Calculated properties

intermetallic MoCo2Pt (I-4m2, no. 119) by HSE06 hybrid DFT -> density of states within about 0.2 eV of the Fermi level 0.386 states/eV per atom, spin polarisation near the Fermi level 15.95 %, largest spin moment on one atom 2.126 μB
AlAsO4 (aluminum arsenate) (Cmmm, no. 65), (100)-oriented surface, thickness t = 6.0 Å by vdW-DF-cx -> electron affinity 7.96 eV
TaCoSi (tantalum cobalt silicide) (Pnma, no. 62), Ge_Si center, 1/8 substitution by GGA-PBEsol -> density of states within about 0.4 eV of the Fermi level 0.469 states/eV per atom
Hf3Ti2VN6 (hafnium titanium vanadium nitride) (P3m1, no. 156), Ru_V center, 1/4 substitution by HSE06 hybrid DFT -> net spin moment of the cell 2.357 μB, largest spin moment on one atom 1.230 μB